First-principles data

r2SCAN run on CaYPd5Si2 (P4/mmm) finished: interband ε2 at 0.5 eV = 64, interband ε2 at 0.75 eV = 43, interband ε2 at 1 eV = 31, interband ε2 at 1.25 eV = 29, interband ε2 at 1.5 eV = 25, interband ε2 at 2 eV = 16
r2SCAN run on Sc2Pt3Zn2 (C2/m) finished: interband ε2 at 0.5 eV = 48, interband ε2 at 0.75 eV = 33, interband ε2 at 1 eV = 28, interband ε2 at 1.25 eV = 28, interband ε2 at 1.5 eV = 24, interband ε2 at 2 eV = 19
r2SCAN run on ZrNi5P2 (Immm) finished: interband ε2 at 3 eV = 13, interband ε2 at 5 eV = 7.7
r2SCAN run on Sr2Pt3 (Immm) finished: interband ε2 at 0.5 eV = 56, interband ε2 at 0.75 eV = 29, interband ε2 at 1 eV = 20, interband ε2 at 1.25 eV = 19, interband ε2 at 1.5 eV = 15, interband ε2 at 2 eV = 9.9
r2SCAN run on NiPdTe2 (P-1) finished: interband ε2 at 3 eV = 6.2, interband ε2 at 5 eV = 7.3
r2SCAN run on La2GeSi (Cmc21) finished: interband ε2 at 0.5 eV = 30, interband ε2 at 0.75 eV = 24, interband ε2 at 1 eV = 21, interband ε2 at 1.25 eV = 18, interband ε2 at 1.5 eV = 18, interband ε2 at 2 eV = 16
r2SCAN run on SrGaGe (Imm2) finished: interband ε2 at 0.5 eV = 21, interband ε2 at 0.75 eV = 21, interband ε2 at 1 eV = 14, interband ε2 at 1.25 eV = 13, interband ε2 at 1.5 eV = 11, interband ε2 at 2 eV = 9.2
r2SCAN run on Mg3Ag2 (I4/mmm) finished: interband ε2 at 3 eV = 5.4, interband ε2 at 5 eV = 1.4